First-principles data

## initially bare amorphous InGaZnO4, then modified (O replaced by 2 F: 7.7 per nm²), recoil ejection of In from the surface, kick along the outward normal to the In atom, which has 2 In-O and 4 In-F bonds to the surface and lies 1.78 Å below the highest atom, 1.16 nm² cell at 0 K
r2SCAN+rVV10 on r2SCAN geometries results
remark: not checked against measurements; a learned potential made the glass
neutral In removal energy at frozen geometry: 14.40 eV

## Si$_{0.5}$Ge$_{0.5}$(100) (2×1), H-capped on every dimer atom, with 3.3 nm⁻² of the H exchanged for Cl, recoil ejection of Cl from the surface, chlorine at the very top of the slab, attached through 1 Cl–Si bond, recoiling perpendicularly outward, 0 K, 1.22 nm² cell
r2SCAN+rVV10 on r2SCAN geometries results
remark: not checked against measurements
neutral Cl removal energy at frozen geometry: 4.25 eV

## bare low-quartz SiO$_{2}$(0001), reconstructed with surface siloxane bridges, plus 0.7 added HCl per nm², recoil ejection of SiCl from the surface, T = 0 K, supercell area 1.44 nm², outward normal recoil of the whole SiCl species, with its Si atom 1.94 Å deeper than the topmost atom and 3 Si–O bonds to the surface
HSE06 on r2SCAN geometries results
remark: not checked against measurements
frozen-fragment dissociation energy for loss of neutral SiCl: 15.54 eV

## amorphous Al$_{2}$O$_{3}$ bearing OH, reconstructed and then loaded with 3.6 HF per square nanometre, recoil ejection of AlF from the surface, outward-normal kick to the whole AlF group incl. shared ligands, 5 Al-O and 1 F-Al bonds to the surface, Al 3.63 Å below the highest atom, 1.11 nm² cell, 0 K
PBEsol on r2SCAN geometries results
remark: not checked against measurements; a learned potential made the glass
frozen-fragment dissociation energy for loss of neutral AlF: 13.32 eV

## initially clean Al(111) surface with O at a coverage of 4.8 × 10¹⁴ cm⁻², recoil ejection of O from the surface, primary knock-on atom O, 0.01 Å deeper than the outermost atom, 3 O–Al bonds to the slab, directed along the normal toward vacuum, 0.83 nm² cell, 0 K
RPBE on r2SCAN geometries results
remark: the same calculation in r2SCAN missed its lab check on differences between elements' cohesive energies; may be of another electronic state than r2SCAN's
neutral O removal energy at frozen geometry: 7.21 eV

## monoclinic HfO$_{2}$(001) hydroxylated with 7.6 bridging OH/nm², recoil ejection of O from the surface, primary knock-on atom O, 0.78 Å deeper than the outermost atom, 2 O–Hf bonds to the slab, directed along the normal toward vacuum, 1.06 nm² cell, 0 K
PBEsol on r2SCAN geometries results
remark: not checked against measurements
neutral O removal energy at frozen geometry: 10.01 eV

## monoclinic-phase ZrO$_{2}$ ($\bar{1}$11), bare prior to replacing O with 2 Br (6.8 per square nanometre), recoil ejection of ZrBr3 from the surface, T = 0 K, supercell area 1.33 nm², outward normal recoil of the whole ZrBr$_{3}$ species, with its Zr atom 2.12 Å deeper than the topmost atom and 3 Zr–Br bonds to the surface
HSE06 on r2SCAN geometries results
remark: not checked against measurements
frozen-fragment dissociation energy for loss of neutral ZrBr$_{3}$: 4.36 eV

## AlN(0001) with three F for every four top Al atoms, recoil ejection of N from the surface, primary knock-on atom N, 2.23 Å deeper than the outermost atom, 4 N–Al bonds to the slab, directed along the normal toward vacuum, 1.00 nm² cell, 0 K
HSE06 on r2SCAN geometries results
remark: not checked against measurements
neutral N removal energy at frozen geometry: 10.94 eV

## rearranged form of amorphous Si3N4 with F and NH, recoil ejection of Si from the surface, kick along the outward normal to the Si atom, which has 4 Si-N bonds to the surface and lies 1.73 Å below the highest atom, 1.16 nm² cell at 0 K
RPBE on r2SCAN geometries results
remark: not checked against measurements; a learned potential made the glass
neutral Si removal energy at frozen geometry: 13.86 eV